DFT results

Task: estimate the r2SCAN ΔSCF result for a Zn atom (neighbours O at 1.89, 1.93 and 2.14 Å; H at 1.67 Å; nearest metal Zn at 2.80 Å; 1.67 Å from the defect) at an O vacancy holding one H (charge -1; as H on metal; the missing O was bonded to 1 In and 2 Zn; nearest metals Zn at 1.2 Å, In at 1.9 Å, Zn at 2.1 Å, Ga at 3.1 Å and Zn at 3.7 Å) in low-density non-crystalline InGaZnO$_{4}$ (mass density 5.53 g/cm³) (remark: not checked against measurements; a learned potential made the glass; metals trap two of the electrons, and in HSE06 such forms are almost never as stable as charge +1; includes a lasting rearrangement of the glass; without the cell's charged background, about 0.2 eV higher per unit of positive charge).
Answer: Zn 2p core-level shift (CLS) from the mean Zn binding energy in the pristine film 0.16 eV